First-principles data

MgO (magnesium oxide) (#225), Re_Mg defect, net spin 2 μB at charge +3 and 3 μB at charge +2 by DFT (r2SCAN) -> total mass-weighted distortion ΔQ (+3/+2) 1.01 amu^½ Å, largest single-atom relaxation between charge states +3 and +2 0.09 Å
2H-aluminum nitride, N_i defect, net spin 1 μB at charge -2 and 0 μB at charge -3 by DFT (r2SCAN) (remark: one charge is never the lowest (negative U)) -> total mass-weighted distortion ΔQ (-2/-3) 1.97 amu^½ Å, largest single-atom relaxation between charge states -2 and -3 0.32 Å
Si2N2O (Cmc21), F on O's site, net spin 1 μB at charge 0 and 0 μB at charge -1, in a metastable form at charge 0 by DD-r2SCAN (remark: one charge is never the lowest (negative U); it has rearranged away from the named sites) -> total mass-weighted distortion ΔQ (0/-1) 7.10 amu^½ Å, largest single-atom relaxation between charge states 0 and -1 0.96 Å
4H-SiC (P63mc), Sc on Si's site next to interstitial C, on the quasi-cubic site of Si, net spin 1 μB at charge 0 and 0 μB at charge -1, in a metastable form at charge -1 by DFT (r2SCAN) -> total mass-weighted distortion ΔQ (0/-1) 1.10 amu^½ Å, largest single-atom relaxation between charge states 0 and -1 0.10 Å
rutile titanium dioxide (#136), Ir_Ti defect, net spin 1 μB at charge 0 and 0 μB at charge -1 by DFT (r2SCAN) (remark: depends on the cell's size) -> total mass-weighted distortion ΔQ (0/-1) 1.21 amu^½ Å, largest single-atom relaxation between charge states 0 and -1 0.07 Å
wurtzite GaN (P63mc), Li on Ga's site next to Zn on Ga's site, net spin 1 μB at charge 0 and 2 μB at charge -1, in a metastable form at charge 0 by DD-r2SCAN (remark: may be a broken-symmetry spin state) -> total mass-weighted distortion ΔQ (0/-1) 1.86 amu^½ Å, largest single-atom relaxation between charge states 0 and -1 0.22 Å
bixbyite indium oxide, (Vac_In + F_i) complex, on the In site with 6 O neighbours at a mean 2.19 Å, net spin 1 μB at charge -1 and 0 μB at charge -2 by hybrid DFT (HSE06) (remark: one charge is never the lowest (negative U); the same atoms are lower as another defect; it has rearranged away from the named sites) -> total mass-weighted distortion ΔQ (-1/-2) 13.51 amu^½ Å, largest single-atom relaxation between charge states -1 and -2 2.15 Å
C (carbon) (#227), (Al_C + H_i) complex, net spin 1 μB at charge -1 and 0 μB at charge -2 by hybrid DFT (HSE06) (remark: the pair isn't bound at some charges) -> total mass-weighted distortion ΔQ (-1/-2) 0.54 amu^½ Å, largest single-atom relaxation between charge states -1 and -2 0.16 Å
HfZrO4 (Pc), Y on Zr's site next to interstitial H, net spin 1 μB at charge -1 and 0 μB at charge -2, in a metastable form at charge -2 by DD-r2SCAN (remark: one charge is never the lowest (negative U)) -> total mass-weighted distortion ΔQ (-1/-2) 6.30 amu^½ Å, largest single-atom relaxation between charge states -1 and -2 0.71 Å
sapphire (alumina), Ta_i defect, net spin 1 μB at charge +2 and 2 μB at charge +1 by hybrid DFT (HSE06) (remark: one charge is never the lowest (negative U)) -> total mass-weighted distortion ΔQ (+2/+1) 0.94 amu^½ Å, largest single-atom relaxation between charge states +2 and +1 0.08 Å
β-gallium oxide, (S_O + Vac_O) complex, on the O site with 3 Ga neighbours at a mean 1.91 Å and the O site with 3 Ga neighbours at a mean 1.87 Å, net spin 1 μB at charge +1 and 0 μB at charge 0, in a metastable form at charge +1 by DD-r2SCAN (remark: one charge is never the lowest (negative U)) -> total mass-weighted distortion ΔQ (+1/0) 3.64 amu^½ Å, largest single-atom relaxation between charge states +1 and 0 0.29 Å
beta-Si3N4 (P63/m), P on Si's site next to P on Si's site, net spin 0 μB at charge +2 and 1 μB at charge +1 by DFT (r2SCAN) (remark: one charge is never the lowest (negative U); the pair isn't bound at some charges) -> total mass-weighted distortion ΔQ (+2/+1) 2.36 amu^½ Å, largest single-atom relaxation between charge states +2 and +1 0.31 Å